Calculated properties

crystal & space group & case & functional & computed band gap [eV] \\
\hline
indium lead fluoride In$_{2}$PbF$_{4}$ & #139 & two-dimensional crystal, 2 monolayers & r²SCAN & 1.3 \\
Ba$_{2}$NF(10$\bar{1}$0) surface & #166 & film 8.0 angstroms in thickness & PBEsol & 0.0 \\
Mg$_{2}$Ga$_{2}$Te$_{2}$Se$_{3}$ & #12 & - & HSE06+D3(BJ) & 0.0 \\
V8In & C2/m & - & PBEsol & 0.0 \\
Mg2IrSi2 & P4/mbm & (100) surface, 9.3 Å film & r²SCAN+SOC & 0.0 \\
AuAsTe & P-1 & (001) surface, 12.1 Å film & MS-PBEl & 0.0 \\
tantalum nickel germanide TaNiGe & #62 & (001) face, film 10.7 angstroms in thickness & PBEsol & 0.0 \\
magnesium copper iodide MgCu$_{2}$I$_{4}$ & #121 & - & HSE06 & 3.3 \\
Ti-Nb-Al compound Ti$_{3}$Nb$_{2}$Al$_{2}$ & #166 & (0001) face, film 20.0 angstroms in thickness & PBEsol & 0.0 \\
MnFeCoNi & P3m1 & - & BEEF-vdW & 0.0 \\
Ba-Ni-Cu compound Ba$_{6}$NiCu & #163 & - & r²SCAN & 0.0 \\
sodium lithium ruthenium oxide NaLiRu$_{2}$O$_{4}$ & #43 & - & r²SCAN & 0.0 \\